Calculated properties

- amorphous indium gallium zinc oxide with an atomic ratio of In:Ga:Zn = 1:3:2, O atom (neighbours Ga at 1.84 Å (which has 4 O), Ga at 1.88 Å (3 O), Ga at 2.18 Å (5 O); 2.96 Å from the defect) at an O vacancy (charge +1; the missing O was bonded to 3 Ga; nearest metals Ga at 1.7 Å, Ga at 1.9 Å, Ga at 2.2 Å, Ga at 3.4 Å and Ga at 3.5 Å): r2SCAN meta-GGA (remark: a learned potential made the glass; this form is never the stable one in HSE06) s contribution to the local spin moment in the PAW sphere 0.005 electrons, p spin population ρ<sub>p</sub> inside the atom's PAW sphere 0.089 electrons
- quartz (silica) (space group No. 154), iron interstitial, charge +1, spin 3/2, about C2 symmetry, nucleus: Si with 4 O at 1.59 to 1.64 Å, 2.73 Å from the atom with the most spin: DD-PBE0 on HSE06 geometries net unpaired spin inside the atomic Voronoi polyhedron -0.001 electrons
- gaseous NiCl2(C2H4), name: dichloro(ethylene)nickel: binary-encounter-Bethe (BEB) theory on Hartree-Fock orbitals with an ωB97M-V threshold (remark: not checked against measurements; Hartree-Fock's electronic state may differ from DFT's) total ionisation cross section σ<sub>ion</sub> for 12 eV electrons 0.157 Å², total ionisation cross section σ<sub>ion</sub> for 15 eV electrons 1.76 Å², total ionisation cross section σ<sub>ion</sub> for 20 eV electrons 4.73 Å², total ionisation cross section σ<sub>ion</sub> for 30 eV electrons 8.98 Å², total ionisation cross section σ<sub>ion</sub> for 50 eV electrons 12.7 Å², total ionisation cross section σ<sub>ion</sub> for 70 eV electrons 13.5 Å²
- amorphous In-Zn oxide (In:Zn = 1:3), O atom (bonded to 2 In and 2 Zn at 1.93 to 2.25 Å), defect-free, quenched sample 1: LAK on r2SCAN geometries (remark: such values missed their lab check; a learned potential made the glass; the sign means little, as η is near 1) nuclear quadrupole coupling constant C_Q of ¹⁷O -1.96 MHz
- gaseous Mo(CF3)Cl4, name: tetrachloro(trifluoromethyl)molybdenum: ωB97M-V//ωB97X-D3(BJ) (remark: not checked against measurements) adiabatic ionization energy (AIE) including structural rearrangement of the cation 8.23 eV
- beta-Si3N4 (space group P63/m), Nb on Si's site, net spin 1 μB at charge -2 and 0 μB at charge -3: HISS (remark: one charge is never the lowest (negative U); one vibration describes it poorly; such values missed their lab check) S (q = -2, from the q = -3 geometry) 39, effective harmonic phonon energy of the q = -2 potential energy curve in the -2/-3 configuration coordinate diagram 53 meV, S (q = -3, from the q = -2 geometry) 19, effective harmonic phonon energy of the q = -3 potential energy curve in the -2/-3 configuration coordinate diagram 43 meV
- aluminum adatom on a (110)-oriented, Al/Ru-terminated surface of Os<sub>2</sub>Al<sub>3</sub>-structure Ru<sub>2</sub>Al<sub>3</sub>, bulk-terminated surface: PBEsol + transition-state theory with r2SCAN vibrations (remark: the same calculation in r2SCAN missed its lab check on pure metals' adatoms; a lower path may exist; this ideal face wouldn't be stable in equilibrium; uses lower magnetic states in which it wasn't relaxed) log10[D<sub>d</sub> (cm²/s)] across [-110] at T = 300 °C -22.0
- amorphous In-Ga-Zn oxide (In:Ga:Zn = 1:3:6), Ga atom (bonded to 4 O; 3.73 Å from the defect) at an O vacancy holding two H (charge +2; as one H on metal and a hydroxyl; the missing O was bonded to 1 Ga and 3 Zn; nearest metals Ga at 1.8 Å, Zn at 2.1 Å, Zn at 2.3 Å, Zn at 2.8 Å and Zn at 3.3 Å): r2SCAN meta-GGA (remark: such values missed their lab check; a learned potential made the glass; the structure isn't a minimum in HSE06) ⁷¹Ga QCC (C_Q) 10.9 MHz, quadrupolar asymmetry 0.31
- amorphous indium gallium zinc oxide with an atomic ratio of In:Ga:Zn = 1:2:1, In atom (bonded to 6 O at 2.05 to 2.26 Å), non-defective cell, melt-quench realization 1: r2SCAN with semicore states (remark: such values missed their lab check, which had only other elements; a learned potential made the glass) quadrupole coupling constant C_Q of ¹¹⁵In -206 MHz
- aqueous conversion of [RuO2(OH)(H2O)2]⁺ (trigonal bipyramidal, singlet) to [RuO2(OH)(H2O)2]⁺ (trigonal bipyramidal, triplet): ωB97M-V/SMD//B3LYP-D4 with no outer waters (remark: not checked against measurements; a closed shell was kept, though an open one is lower) change in standard Gibbs free energy at 25 °C -3.2 kJ mol⁻¹
- ZnO (wurtzite, [V_O] = 2.08% of O sites, uncompensated), fully relaxed Zn<sub>48</sub>O<sub>47</sub> supercell, single-domain: r2SCAN+rVV10 (remark: not checked against measurements) elastic constant C<sub>11</sub> 204 GPa, elastic constant C<sub>12</sub> 126 GPa, elastic constant C<sub>13</sub> 111 GPa, elastic constant C<sub>33</sub> 217 GPa, elastic constant C<sub>44</sub> 37 GPa
- amorphous-phase GeS<sub>2</sub>, one He atom, lowest-energy site in one cell, centered 3.64 Å from the nearest atom of the pristine glass, shortest contact He–S 3.65 Å: PBE0-D3(BJ) on r2SCAN+rVV10 geometries (remark: not checked against measurements; a learned potential made the glass) insertion energy (from the gas phase, negative when bound) -0.05 eV
- amorphous InGaZnO<sub>4</sub> with 6.9 OH/nm², reaction O-H* + Ru(EtCp)2 → O-Ru(EtCp)* + EtCpH (Ru(EtCp)2 = bis(ethylcyclopentadienyl)ruthenium) at a full inhibitor layer of butanethiol (bound by BuSH + OH* → C4H9S* + H2O; 5.2 per nm²), 1.16 nm² supercell, gas pressure 10 Pa: transition-state theory on r2SCAN+rVV10 (remark: not checked against measurements; from a constrained structure, not a true saddle; one patch of a glass that a learned potential made; the slab has a lower form; with estimated vibrations) base-10 logarithm of the Arrhenius A factor for reaction from the adsorbed precursor state in s⁻¹ at 250 °C 12.7, log10[k(250 °C)/s⁻¹] for the adsorbed precursor state reacting -46.3
- CdTe (cadmium telluride), zinc dopant on a cadmium site, 1 × 10²⁰ neutral defects per cubic centimeter: HSE06 (partly with r2SCAN force constants) + T-matrix and Boltzmann transport (remark: the same calculation in r2SCAN missed its lab check; a lower structure may have been missed; this charge state may not be the stable one) mean inverse phonon lifetime at 0.5 THz from the defect mass difference alone 0.030 ns⁻¹, mean inverse phonon lifetime at 1 THz from the defect mass difference alone 1.6 ns⁻¹, mean inverse phonon lifetime at 1.5 THz from the defect mass difference alone 9.9 ns⁻¹
- wurtzite Al<sub>0.67</sub>Sc<sub>0.33</sub>N alloyed with Mg and Si at 8.33% and 8.33% of the cation sites, respectively, cell and ions relaxed to zero stress, single Al<sub>24</sub>Sc<sub>16</sub>Si<sub>4</sub>Mg<sub>4</sub>N<sub>48</sub> SQS cell: HSE06 hybrid DFT (remark: not checked against measurements) unit-cell parameter a 3.270 Å, c-axis lattice parameter 5.000 Å
- gas-phase dissociation HfMeCl3 → HfCl3 + CH3: B2GP-PLYP-D3(BJ)//ωB97X-D3(BJ) (remark: not checked against measurements) energy required to break the bond at T = 0 K 3.36 eV
- solid Sn(C10H21N2)(hmds) (C10H21N2 has SMILES CC(C)(C)N=CC[N-]C(C)(C)C), crystalline molecular solid, P-1, 2 formula units per primitive unit cell, crystallographic disorder removed in the model: rev-vdW-DF2 (remark: this method missed its lab check on differences between like compounds; this functional's sublimation energies depend on the pseudopotentials) static energy of sublimation ΔE<sub>sub</sub>, phonons and molecular vibrations excluded 132.2 kJ mol⁻¹, estimated sublimation enthalpy ΔH<sub>sub</sub> at 298 K (static ΔE<sub>sub</sub> − 2RT) 127.3 kJ mol⁻¹, E<sub>coh</sub> (relative to isolated molecules at the in-crystal geometry) 138.0 kJ mol⁻¹, negative of the intramolecular strain energy in the crystal -5.8 kJ mol⁻¹
- SiCl(CH3)3 adsorbed on Ru(0001): detailed balance with unit sticking on rev-vdW-DF2 (remark: this method missed its lab check on binding energies) log10 k<sub>des</sub> (s⁻¹) at 200 °C 9.0, log10 k<sub>des</sub> (s⁻¹) at 300 °C 10.1, log10 k<sub>des</sub> (s⁻¹) at 400 °C 10.9
- clean Cu(111) surface, SiH2I2 adsorbed on a full inhibitor layer of butanethiol (bound by BuSH → C4H9S* + ½ H2; 6.1 per nm²), slab cell with a surface area of 1.48 nm²: optB88-vdW//r2SCAN+rVV10 (remark: not checked against measurements) adsorption energy for molecular (undissociated) adsorption, negative if favourable -0.43 eV
- H-terminated Si(100)-(2×1) (one H per dimer atom), loss peak (mostly the Si-H stretch of SiH bonded to three Si) in the infrared difference spectrum (after less before, reacting groups only, field normal to the surface, 20 cm-1 line width) of the step Si-H* + SiCl4 → Si-SiCl3* + HCl, A<sub>cell</sub> = 1.2 nm²: r2SCAN+rVV10 (remark: not checked against measurements; this method's intensities are noisy on Si and Ge, and weak ones by twofold or more; the product may have lower forms) infrared (IR) absorption intensity lost per simulation cell, as for one line of the same height 74 km/mol
- tetragonal (P42/nmc) ZrO2 with uncompensated vacancies on 3.12% of the O sites, stress-free, Zr32O62 cell: r2SCAN+rVV10 (remark: not checked against measurements) isotropic aggregate bulk modulus, (K<sub>V</sub> + K<sub>R</sub>)/2 194 GPa, G<sub>H</sub> 76 GPa
- interstitial W in amorphous MoN, seeded in the largest open-volume sites and relaxed, site-averaged: RPBE on r2SCAN geometries (remark: the same calculation in r2SCAN missed its lab check; a learned potential made the glass; other atoms move most in some hops; some hops end in hardly any well; single hops understate the barrier to diffusion) migration barrier of the lowest-energy single hop, relative to its starting site 1.07 eV, solution energy at the transition state of the lowest-barrier hop (bulk W reference) 1.99 eV
- ZnO (zinc oxide), vanadium dopant on a zinc site, +3 charge state, 1 × 10²⁰ defects per cm³, excluding scattering by free carriers, isotropic average: r2SCAN + T-matrix and Boltzmann transport (remark: this method missed its lab check on dopants that give free carriers; the defect's scattering is probably a little low) lattice thermal conductivity at room temperature with defect scattering from force-constant changes only 26.0 W/(m K)
- wurtzite GaN with In on 8.33% of the cation sites, (0001) film at -3% biaxial strain, one quasi-random Ga44In4N48 cell, single domain: DFT (PBEsol) (remark: not checked against measurements) piezoelectric modulus e<sub>33</sub> 0.48 C m⁻², piezoelectric modulus e<sub>31</sub> -0.74 C m⁻², piezoelectric modulus e<sub>15</sub> -0.47 C m⁻², thin-film piezoelectric stress constant e31,f (clamped) -0.86 C m⁻²
- hexagonal lanthanum oxide (space group No. 164), hydrogen interstitial, spin magnetic moments of 0 and 1 μB in charge states +1 and 0, respectively: DD-r2SCAN (remark: one charge is never the lowest (negative U); from an extrapolated curve; such values missed their lab check) reorganisation energy λ for q = 0, starting at the q = +1 equilibrium geometry 0.84 eV, S (q = 0, from the q = +1 geometry) 25
- reaction Mo(CH2CHCH2)Cp(CO)2* → Mo(cyclo[CCHCHCHCH])(CH2CHCH2)(CO)2* + H* on Mo(110) precovered with 4.6 H per nm², lateral cell area: 1.75 nm²: harmonic transition-state theory on RPBE//rev-vdW-DF2 (remark: a bond is so stretched that an adsorbate may be little more than its pieces; an adsorbed state may be short-lived; the barrier may be far too high, as the path may not begin at the reactant's lowest pose; may be too fast, as any rise to the separated fragments isn't counted) log10 of the forward rate constant in s⁻¹ at 200 °C -1.6, log10 of the forward rate constant in s⁻¹ at 300 °C 0.8, log10 of the forward rate constant in s⁻¹ at 400 °C 2.5
- t-phase HfO<sub>2</sub> (P42/nmc) with 12.5% Sc (cation-site basis) and 3.12% compensating O vacancies (O-site basis), in-plane lattice fixed to the polar phase's (001) plane at -2% biaxial strain, most stable orientation of this phase, one Hf<sub>28</sub>Sc<sub>4</sub>O<sub>62</sub> special quasirandom structure: r2SCAN meta-GGA (remark: not checked against measurements; the tetragonal cell is distorted, and is tetragonal only on average) computed band gap E<sub>g</sub> (counting any defect levels) 4.8 eV
- isolated slab of 4 cation layers cut parallel to the (100) plane of β-Ga<sub>2</sub>O<sub>3</sub> (space group C2/m), indices based on a 12.2 × 3.0 × 5.8 Å unit cell, bare surfaces: one-shot HSE06 on r2SCAN+rVV10 orbitals and geometries (remark: not checked against measurements; the k-mesh can miss a band edge) electron affinity from the bulk CBM, averaged over both surfaces 4.08 eV
- clean W(110) surface, reaction [C2H3O2]* + MoOF4 → F* + [C2H3O2]MoOF3* at a full inhibitor layer of acetic acid (bound by AcOH → C2H3O2* + ½ H2; 7.4 per nm²), 1.48 nm² supercell, gas pressure 10 Pa: transition-state theory on r2SCAN+rVV10 (remark: not checked against measurements; a higher saddle may lie on the way; each molecule is taken to wait as the bound ion; from a constrained structure, not a true saddle; the adsorbed precursor is ionized, so this holds only at about one per cell; with estimated vibrations) base-10 logarithm of the Arrhenius A factor for reaction from the adsorbed precursor state in s⁻¹ at 400 °C 10.7, log10[k(400 °C)/s⁻¹] for the adsorbed precursor state reacting -8.5
- hexagonal ReB2 (space group P63/mmc), averaged over orientations, single crystal with fully diffuse surfaces: PBEsol + a Boltzmann size-effect model (remark: not checked against measurements; its bulk resistivity comes from a calculation that missed its lab check) electrical resistivity at T = 295 K for a square cross-section interconnect line with 5 nm width 37.0 μΩ-cm, electrical resistivity at T = 295 K for a square cross-section interconnect line with 10 nm width 22.8 μΩ-cm, electrical resistivity at T = 295 K for a square cross-section interconnect line with 20 nm width 15.6 μΩ-cm, electrical resistivity at T = 295 K for a square cross-section interconnect line with 50 nm width 11.4 μΩ-cm
- the aqueous equilibrium [MoO3(OH)]⁻ + C2H5NO2 ⇌ [MoO3(C2H4NO2)]⁻ + H2O, ligand, in any protonation state: acetohydroxamate: ωB97M-V/C-PCM//B3LYP-D4 with no outer waters (remark: not checked against measurements, and ωB97M-V/SMD's mean absolute error on binding constants is 8.1 log units) log K value for the reaction at 25 °C 1.9
- adsorbed Au cluster of size n = 5 on an isolated MoS<sub>2</sub> monolayer with a 1/16 fraction of S vacancies in its top S plane, most favorable stacked or standing-up configuration: r2SCAN+rVV10 min. d(Au–Au), intracluster 2.55 Å, distance to the nearest surface S atom 2.27 Å, Bader charge transfer from the cluster to the support (positive when the cluster loses electrons) -0.22 e, sum of the Hirshfeld spin moments of the cluster atoms 0.1 Bohr magnetons, cluster–substrate binding energy excluding the relaxation of the detached cluster (positive = bound) 4.90 eV